Computed values

Q: What does r2SCAN+rVV10 give for CHF₃ adsorbed on fluorinated rutile SnO₂(110) with 4.7 terminal and 4.7 bridging F per nm² (associative (non-dissociative) adsorption at 0.78 nm⁻²)?
A: The shortest adsorbate-surface F(ads)···Sn(surf) contact (non-bonded) is 3.32 Å, the maximum change in C–F bond length upon adsorption is 0.015 Å and the maximum change in C–H bond length upon adsorption is -0.003 Å.